Calculated properties

crystal; space group; theory; result
M'-type TaTbO4; -; r2SCAN; "mean phonon frequency (Tb) 142 cm-1; mean phonon frequency (Ta) 187 cm-1; mean phonon frequency (O) 460 cm-1"
strontiofluorite (SrF2); -; r2SCAN; "mean phonon frequency (Sr) 149 cm-1; mean phonon frequency (F) 251 cm-1"
ordered Sr3.5Ca0.5RhO6; R32; r2SCAN; "mean phonon frequency 280 cm-1; Debye temperature of the mean phonon frequency 537 K; widest phonon gap 16 cm-1; zero point energy 52.0 meV/atom; isochoric specific heat at 298 K 0.439 J/(g K)"
Ag2BaSiS4; I222; r2SCAN; "mean phonon frequency (Ag) 68 cm-1; mean phonon frequency (Ba) 80 cm-1; mean phonon frequency (Si) 387 cm-1; mean phonon frequency (S) 239 cm-1"